Computed values

r2SCAN predicts that a free-standing 1.19 nm thick (111) film of Au (space group Fm-3m) (5 atomic layers, with 6.8 O atoms/nm² adsorbed in an ordered layer on the top face, 300 K, current along [10-1], by projection on atomic spheres) (remark: partly reconstructed from the ideal cut; the adsorbed layer is unstable against desorbing as molecules) has a fraction of the ballistic conductance carried by the adsorbed O atoms of 6.1 %, a proportion of the total ballistic conductance G_bal in atomic plane 1, counting from the top of 13.7 %, a proportion of the total ballistic conductance G_bal in atomic plane 2, counting from the top of 19.0 %, a proportion of the total ballistic conductance G_bal in atomic plane 3, counting from the top of 20.7 %, a proportion of the total ballistic conductance G_bal in atomic plane 4, counting from the top of 20.4 % and a proportion of the total ballistic conductance G_bal in atomic plane 5, counting from the top of 20.2 %.

r2SCAN predicts that a freestanding 4.06 nm thick membrane with (110) surface orientation, made of ScAl (space group Pm-3m, no. 221) (decomposed using atomic-sphere projections, conduction along [001] at 300 K, film of 17 atomic planes) has a relative contribution of atomic layer 13 from the top (aluminum and scandium) to the ballistic conductance of 5.4 %, a relative contribution of atomic layer 14 from the top (aluminum and scandium) to the ballistic conductance of 4.6 %, a relative contribution of atomic layer 15 from the top (aluminum and scandium) to the ballistic conductance of 5.6 %, a relative contribution of atomic layer 16 from the top (aluminum and scandium) to the ballistic conductance of 7.3 % and a relative contribution of atomic layer 17 from the top (aluminum and scandium) to the ballistic conductance of 6.9 %.

r2SCAN predicts that a freestanding 1.13 nm thick membrane with (110) surface orientation, made of MoSi2 (space group I4/mmm, no. 139) (5-atomic-layer slab, ordered Cl adsorption on the top side at 5.6 × 10¹⁴ atoms/cm², conduction along [1-1-1] at 300 K, site-projected within atomic spheres) has a fraction of the ballistic conductance carried by the adsorbed Cl atoms of 7.7 %, a relative contribution of atomic layer 1 from the top (molybdenum and silicon) to the ballistic conductance of 34.5 %, a relative contribution of atomic layer 2 from the top (molybdenum and silicon) to the ballistic conductance of 5.5 %, a relative contribution of atomic layer 3 from the top (molybdenum and silicon) to the ballistic conductance of 6.7 %, a relative contribution of atomic layer 4 from the top (molybdenum and silicon) to the ballistic conductance of 8.6 % and a relative contribution of atomic layer 5 from the top (molybdenum and silicon) to the ballistic conductance of 37.0 %.

r2SCAN gives a free-standing 1.24 nm thick (010) film of TiSi2 (space group Fddd) (with a the shortest axis and c the longest, 18 atomic layers, both faces Si-terminated and cut 0.72 Å above the next Ti layer, with 4.9 Cl atoms/nm² adsorbed in an ordered layer on the top face, 300 K, current along [100], by projection on atomic spheres) a layer-resolved ballistic conductance fraction (layer 12 from the top, Si plane) of 1.7 %, a layer-resolved ballistic conductance fraction (layer 13 from the top, Si plane) of 1.5 %, a layer-resolved ballistic conductance fraction (layer 14 from the top, Ti plane) of 13.9 %, a layer-resolved ballistic conductance fraction (layer 15 from the top, Si plane) of 1.5 %, a layer-resolved ballistic conductance fraction (layer 16 from the top, Si plane) of 1.8 % and a layer-resolved ballistic conductance fraction (layer 17 from the top, Ti plane) of 19.3 %.